Computed values

Rh growth on Rh(111) by thermal ALD with alternating Rh(cod)(acac) and H2O exposures (doses: 10 Pa for 2 s then 100 Pa for 10 s, with 5 s purges, acac: acetylacetonate, cod: 1,5-cyclooctadiene) was studied in a mean-field microkinetic model on optB88-vdW//rev-vdW-DF2 (worse than guessing on published processes) (remark: this model missed its lab check; the model has no sink for the precursor's carbon, so any that stays limits growth; no growth of Rh, with solid C favoured; that may be false, as this functional puts deposition too far uphill), where its net growth per cycle of rhodium at a deposition temperature of 200 °C equals 0.00 atoms/nm² and its net growth per cycle of rhodium at a deposition temperature of 300 °C equals 0.00 atoms/nm². Within a mean-field microkinetic model on optB88-vdW//rev-vdW-DF2 (worse than guessing on published processes), an AB-type thermal ALD process (A = Rh(CH2CHCH2)3, B = SiH2I2) for RhSi on Si-terminated RhSi(011) in the MnP structure (lattice constants b < a < c) (doses: 10 Pa for 2 s then 100 Pa for 10 s, with 5 s purges) (remark: this model missed its lab check; growth from the precursor alone may be false; the precursor already loosens a ligand as it lands; the model has no sink for the precursor's carbon, so any that stays limits growth; self-limited growth) is found to have a net growth per cycle of rhodium at a deposition temperature of 200 °C of 4.4 atoms/nm², a net growth per cycle of silicon at a deposition temperature of 200 °C of 5.8 atoms/nm², a net growth per cycle of rhodium at a deposition temperature of 300 °C of 4.1 atoms/nm² and a net growth per cycle of silicon at a deposition temperature of 300 °C of 5.4 atoms/nm².